Computed values

[rev-vdW-DF2//r2SCAN+rVV10] initially clean W(110) after adsorption of 21.2 O atoms per nm², removal of one surface atom as WO2(g), simulation cell with a 0.85 nm² cross-section parallel to the surface (remark: not checked against measurements; a rebuilt layer, which a real surface needn't reach; an upper bound; this coverage is unstable against its neighbours, or a lower structure was missed): removal energy (at the easiest site found, with any ligands taken from the surface) = 5.48 eV
[RPBE//r2SCAN+rVV10] initially clean Ir(111) after adsorption of 7.9 N atoms per nm², removal of one surface atom as Ir(g), simulation cell with a 0.76 nm² cross-section parallel to the surface (remark: not checked against measurements; an upper bound): removal energy (at the easiest site found, with any ligands taken from the surface) = 7.18 eV
[HSE06//r2SCAN+rVV10] initially bare Si0.5Ge0.5(100), with buckled dimers (p(2×2)), after adsorbing 8.2 F per nm², removal of one surface atom as SiF4(g), simulation cell with a 1.23 nm² cross-section parallel to the surface (remark: not checked against measurements; a rebuilt layer, which a real surface needn't reach; an upper bound; one random arrangement of the alloy): removal energy (at the easiest site found, with any ligands taken from the surface) = 1.45 eV
[r2SCAN+rVV10] AlN(10-10), with one OH on each top Al and one H on each top N, after replacing 4.3 OH per nm² by Cl, removal of one surface atom as AlCl3(g), simulation cell with a 0.93 nm² cross-section parallel to the surface (remark: not checked against measurements; an upper bound; the starting surface has a lower form): removal energy (at the easiest site found, with any ligands taken from the surface) = 6.83 eV
[RPBE//r2SCAN+rVV10] initially bare wurtzite ZnO(101̄0) after replacing 4.5 O per nm² by 2 Br apiece, removal of one surface atom as ZnBr2(g), simulation cell with a 1.34 nm² cross-section parallel to the surface (remark: not checked against measurements; a rebuilt layer, which a real surface needn't reach; an upper bound): removal energy (at the easiest site found, with any ligands taken from the surface) = 0.59 eV
[RPBE//r2SCAN+rVV10] hydroxylated monoclinic HfO₂(1̄11), with 2.3 terminal OH and 2.3 bridging OH per nm², after replacing 4.6 OH per nm² by F, removal of one surface atom as HfF4(g), simulation cell with a 1.31 nm² cross-section parallel to the surface (remark: not checked against measurements; an upper bound): removal energy (at the easiest site found, with any ligands taken from the surface) = 4.87 eV
[HSE06//r2SCAN+rVV10] Si(100) 2×1 with both atoms of every dimer bearing one Cl, and F in place of 5.1 Cl per nm², removal of one surface atom as SiF4(g), simulation cell with a 1.18 nm² cross-section parallel to the surface (remark: not checked against measurements; an upper bound): removal energy (at the easiest site found, with any ligands taken from the surface) = 4.17 eV
[RPBE//r2SCAN+rVV10] initially clean Cu(100) after adsorption of 7.9 Cl atoms per nm², removal of one surface atom as CuCl2(g), simulation cell with a 1.01 nm² cross-section parallel to the surface (remark: not checked against measurements; an upper bound): removal energy (at the easiest site found, with any ligands taken from the surface) = 2.12 eV
[r2SCAN+rVV10] initially clean Al(110) after adsorption of 13.3 S atoms per nm², removal of one surface atom as Al(g), simulation cell with a 0.90 nm² cross-section parallel to the surface (remark: not checked against measurements; a rebuilt layer, which a real surface needn't reach; an upper bound): removal energy (at the easiest site found, with any ligands taken from the surface) = 4.50 eV
[r2SCAN+rVV10] initially clean Mo(110) after adsorption of 14.3 N atoms per nm², removal of one surface atom as Mo(g), simulation cell with a 0.84 nm² cross-section parallel to the surface (remark: not checked against measurements; a rebuilt layer, which a real surface needn't reach; an upper bound): removal energy (at the easiest site found, with any ligands taken from the surface) = 6.60 eV
[r2SCAN+rVV10] 4H-SiC(0001), with one H on each top Si atom, after adsorbing 4.1 HCl per nm², removal of one surface atom as SiHCl2(g), simulation cell with a 0.98 nm² cross-section parallel to the surface (remark: not checked against measurements; a rebuilt layer, which a real surface needn't reach; an upper bound; on the hexagonally stacked one of this polytype's two terraces): removal energy (at the easiest site found, with any ligands taken from the surface) = 3.82 eV
[HSE06//r2SCAN+rVV10] hydroxylated α-Al₂O₃(0001) at 15.3 bridging OH per 100 Å² after adsorbing 1.5 HF per 100 Å², removal of one surface atom as H2O(g), simulation cell with a 1.37 nm² cross-section parallel to the surface (remark: not checked against measurements; a rebuilt layer, which a real surface needn't reach; an upper bound): removal energy (at the easiest site found, with any ligands taken from the surface) = 0.48 eV
[rev-vdW-DF2//r2SCAN+rVV10] TiN(100) + 11.2 O/nm² (adsorbed on the bare surface), removal of one surface atom as Ti(g), simulation cell with a 0.71 nm² cross-section parallel to the surface (remark: not checked against measurements; a rebuilt layer, which a real surface needn't reach; an upper bound; the slab may be too thin): removal energy (at the easiest site found, with any ligands taken from the surface) = 13.43 eV
[r2SCAN+rVV10] reconstructed fluorinated rutile TiO₂(110) surface bearing both bridging and terminal F, with 5.2 HF adsorbed per nm², removal of one surface atom as H2O(g), simulation cell with a 1.15 nm² cross-section parallel to the surface (remark: not checked against measurements; a rebuilt layer, which a real surface needn't reach; an upper bound; sensitive to the slab's thickness): removal energy (at the easiest site found, with any ligands taken from the surface) = 1.36 eV
[r2SCAN+rVV10] NiAl(110) + 8.7 H/nm² (adsorbed on the bare surface), removal of one surface atom as Ni(g), simulation cell with a 0.92 nm² cross-section parallel to the surface (remark: not checked against measurements; an upper bound): removal energy (at the easiest site found, with any ligands taken from the surface) = 5.51 eV
[RPBE//r2SCAN+rVV10] initially bare InP(110), after adsorbing 10.9 Cl per nm², removal of one surface atom as InCl3(g), 1.47 nm² cell (remark: not checked against measurements; a rebuilt layer, which a real surface needn't reach; an upper bound): removal energy (at the easiest site found, with any ligands taken from the surface) = 0.77 eV
[HSE06//r2SCAN+rVV10] β-Si₃N₄(0001) surface bearing 6.0 NH₂ and 6.0 NH per nm², with 4.0 HF per nm² adsorbed, removal of one surface atom as NH3(g), simulation cell with a 1.50 nm² cross-section parallel to the surface (remark: not checked against measurements; an upper bound): removal energy (at the easiest site found, with any ligands taken from the surface) = 0.33 eV
[RPBE//r2SCAN+rVV10] monolayer MoS₂ + 2.9 O/nm² adsorbed, removal of one surface atom as SO(g), simulation cell with a 1.40 nm² cross-section parallel to the surface (remark: not checked against measurements; an upper bound; this coverage is unstable against its neighbours, or a lower structure was missed): removal energy (at the easiest site found, with any ligands taken from the surface) = 2.53 eV
[r2SCAN+rVV10] initially bare RuAl(110), after adsorbing 4.0 I per nm², removal of one surface atom as AlI3(g), 1.00 nm² cell (remark: not checked against measurements; an upper bound; r2SCAN+rVV10's magnetism here may be an artefact): removal energy (at the easiest site found, with any ligands taken from the surface) = 7.31 eV
[HSE06//r2SCAN+rVV10] initially clean bixbyite Y₂O₃(111) after adsorption of 3.1 HF/nm², removal of one surface atom as YF3(g), simulation cell with a 1.94 nm² cross-section parallel to the surface (remark: not checked against measurements; an upper bound): removal energy (at the easiest site found, with any ligands taken from the surface) = 6.00 eV
[rev-vdW-DF2//r2SCAN+rVV10] initially bare m-ZrO₂(1̄11) after adsorption of 5.3 HF/nm², removal of one surface atom as ZrF4(g), simulation cell with a 1.33 nm² cross-section parallel to the surface (remark: not checked against measurements; a rebuilt layer, which a real surface needn't reach; an upper bound): removal energy (at the easiest site found, with any ligands taken from the surface) = 5.77 eV
[HSE06//r2SCAN+rVV10] initially bare amorphous InGaZnO4, after replacing 7.7 O per nm² by 2 Cl each, removal of one surface atom as GaCl3(g), 1.16 nm² cell (remark: not checked against measurements; a rebuilt layer, which a real surface needn't reach; an upper bound; one patch of a glass that a learned potential made): removal energy (at the easiest site found, with any ligands taken from the surface) = 1.00 eV
[rev-vdW-DF2//r2SCAN+rVV10] O/diamond(100), coverage 7.9 O nm⁻², adsorbed on the clean 2×1 reconstruction with symmetric dimers, removal of one surface atom as CO(g), simulation cell with a 1.01 nm² cross-section parallel to the surface (remark: not checked against measurements; a rebuilt layer, which a real surface needn't reach; an upper bound; its electronic state is in doubt; r2SCAN+rVV10's magnetism here may be an artefact): removal energy (at the easiest site found, with any ligands taken from the surface) = 2.79 eV
[RPBE//r2SCAN+rVV10] initially bare Ru(0001), after adsorbing 7.9 Br per nm², removal of one surface atom as RuBr3(g), 0.76 nm² cell (remark: not checked against measurements; an upper bound): removal energy (at the easiest site found, with any ligands taken from the surface) = 3.99 eV
[RPBE//r2SCAN+rVV10] rearranged form of amorphous Ta2O5 with OH, after adsorbing 4.7 HF per nm², removal of one surface atom as TaF5(g), 1.27 nm² cell (remark: not checked against measurements; a rebuilt layer, which a real surface needn't reach; an upper bound; one patch of a glass that a learned potential made): removal energy (at the easiest site found, with any ligands taken from the surface) = 2.83 eV
[RPBE//r2SCAN+rVV10] hydroxylated β-Ga2O3(010), with 5.8 terminal OH and 5.8 bridging OH per nm², after replacing 5.8 OH per nm² by F, removal of one surface atom as GaF3(g), 1.37 nm² cell (remark: not checked against measurements; an upper bound): removal energy (at the easiest site found, with any ligands taken from the surface) = 2.94 eV
[rev-vdW-DF2//r2SCAN+rVV10] initially bare GaN(101̄0) with 3.0 N per nm² removed and 3 Cl put in place of each, removal of one surface atom as GaCl3(g), simulation cell with a 0.99 nm² cross-section parallel to the surface (remark: not checked against measurements; a rebuilt layer, which a real surface needn't reach; an upper bound): removal energy (at the easiest site found, with any ligands taken from the surface) = 2.75 eV